A neutral tin monovacancy (V_Sn) (5-fold site) in Sr2Rh4Sn3Bi (space group P-4m2, no. 115) (30-atom cell, μ_i = μ_i(pure element)) was studied in HSE06 hybrid DFT (remark: doubtful: it includes the strain energy of another functional's geometry), where its E_form equals 3.42 eV.
Within HSE06+D3, a sheet of Hf4SnSe9Te (space group Cm, no. 8) (layer count 1) is found to have a VBM depth below vacuum of 5.81 eV.